m-zirconium oxide, carbon atom occupying an oxygen lattice site complexed with a carbon atom occupying an oxygen lattice site, charge +1, spin 1/2, on the O site with 3 Zr at a mean 2.09 Å and the O site with 3 Zr at a mean 2.09 Å, about C1 symmetry, nucleus: Zr with 5 O at 2.09 to 2.20 Å and 2 C at 2.24 to 2.33 Å, 2.33 Å from the atom with the most spin / HSE06 hybrid DFT (remark: hardly checked against measurements for such a metal; much of the isotropic part may be the PAW potential's error; the isotropic part is numerically unsure by about 3 MHz; the orbital term is left out, and may be large; the isotropic part lacks core polarization) / ⁹¹Zr isotropic hyperfine coupling constant 31.4 MHz